Simulation summary

| compound | space group | system | theory | remark | m_e* [m_e] | expt. |
|---|---|---|---|---|---|---|
| spinel CdY₂S₄ | - | at 1 GPa | r2SCAN meta-GGA | - | 0.26 | - |
| SnSi4C5 | P3m1 | +1.12% shear strain between [1-100] and [11-20] | r2SCAN meta-GGA | doubtful | 0.33 | - |
| TaYBr₇Cl | P1 | -2.4% biaxial strain parallel to (100) | DFT-LDA | - | 1.57 | - |
| HfZnO3 | R32 | - | GGA-PBEsol | - | 0.36 | - |
| willemite-II silicon nitride | - | uniaxial strain ε = +1.6% along [001] | GGA-PBEsol | doubtful: the k-points may have missed a band edge, or a crossing of bands | 0.73 | Si3N4 (amorphous): electron mass 0.5 m_e (film, approximate value) |
| Cd₃HgS₃Se | P3m1 | - | PBEsol+SOC | doubtful: the gap is so narrow that the bands may be inverted | 0.05 | - |
| 2H-silicon carbide | - | -0.8% biaxial strain parallel to (101̄0) | PBE+D3 | - | 0.36 | unstrained SiC (α, P63mc): electron mass 0.6 m_e (averaged effective mass) |
| Cu₅AgI₆ | Pm | +1.5% [010] uniaxial strain, lateral dimensions fixed | GGA-PBE | - | 0.15 | - |